According to r2SCAN, MnS2Zr (P6_3/mmc) has a volume per atom of 17 Å³ per atom. At the r2SCAN level, NaLiTcO4 (Imma) shows a volume per atom of 12 Å³ per atom.